DFT results

Formula	System	Functional	Remark	Result
a-SiO2 slab with 4.1 surface OH per nm²	reaction C6H15OSi* + H* → C6H16OSi at a full inhibitor layer of butyl(dimethylamino)dimethylsilane (bound by SiMe2(nBu)(NMe2) + H* → SiC6H15* + C2H7N; 2.1 per nm²), slab cell with a surface area of 1.45 nm²	HSE06-D3(BJ)//r²SCAN+rVV10	r2SCAN+rVV10 missed its lab check on layers' densities and losses; a higher saddle may lie on the way; an unconfirmed saddle; one patch of a glass that a learned potential made; the saddle covers only part of the step; the slab has a lower form	activation energy E_a 1.98 eV
amorphous HfO2 with 6.7 F per nm²	reaction F* + SiMe3(NMe2) → NMe2* + SiMe3F (SiMe3(NMe2) = (dimethylamino)trimethylsilane), 1.19 nm² cell	ωB97M-V//r²SCAN+rVV10	r2SCAN+rVV10 missed its lab check on barriers; one patch of a glass that a learned potential made; the slab has a lower form	E_a from the adsorbed state 1.69 eV; TS energy relative to separated reactants 0.02 eV
a-SiBCN (8 at.% H, Si28B24N54C8H10 supercell)	reaction B-C + NH3 → B-NH2 + H-C of one molecule with one B-C bond, for the bond with the lowest-energy transition state found	rev-vdW-DF2 on r²SCAN+rVV10 geometries	barely checked against measurements; the glass is a bond-switching model; this glass's gap and easiest reactions may be those of defects; probably about 0.2 eV too low, to judge by coupled cluster on molecules	transition-state energy above the molecule's lowest state beside the bond 1.24 eV
bare Cu(100) slab	reaction BuSH → SBu* + H* (by S-H scission; BuSH = butanethiol), slab cell with a surface area of 1.01 nm²	r²SCAN+rVV10	this method missed its lab check on barriers	E_a from the adsorbed state 0.33 eV; TS energy relative to separated reactants -0.92 eV
otherwise Cl-terminated Si(001)-(2×1)	reaction PH2C(CH3)3(g) → PHC(CH3)3* + H* (dissociative adsorption) at the two atoms of one dimer (bare Si and bare Si), lateral cell area of 2.36 nm²	HSE06-D3(BJ)//r²SCAN+rVV10 with a ωB97M-V cluster correction	r2SCAN+rVV10 missed its lab check on barriers	activation barrier from the adsorbed state 1.28 eV; transition state energy with respect to the isolated reactants -0.82 eV; reverse activation energy 1.58 eV
bare alpha-Al2O3(0001)	etch step CF4(g) → CF2 (on 1 O) + 2 F (each on 1 Al) (CF4 breaking its C-F bond), A = 1.37 nm² per surface cell	RPBE//r²SCAN+rVV10	not checked against measurements	intrinsic activation energy (relative to the adsorbed reactant) 1.73 eV; TS energy relative to separated reactants 1.86 eV; reverse activation energy 3.86 eV; overall energy barrier (largest energy rise from any state to any later state) 1.86 eV
H-terminated 4H-SiC(11-20)	reaction SiH2(g) + H* → SiH3* (insertion in a surface bond) at a surface Si atom, lateral cell area of 1.07 nm²	RPBE//r²SCAN+rVV10	not checked against measurements	activation barrier from the adsorbed state 0.11 eV; reverse activation energy 1.60 eV
β-Si3N4(0001) with 6.0 NH2 and 6.0 NH per nm²	reaction N-SiHCl2* + NH3 → N-SiHCl(NH2)* + HCl (co-reactant's ligand exchange; following N-H* + SiHCl3 → N-SiHCl2* + HCl; the grafted Si is bonded to one NH of the surface), 1.50 nm² cell	HSE06-D3(BJ)//r²SCAN+rVV10	r2SCAN+rVV10 missed its lab check on barriers	activation barrier from the adsorbed state 0.49 eV; transition state energy with respect to the isolated reactants 0.06 eV; effective energy barrier including the desorption step (largest climb from any state to any later state) 0.94 eV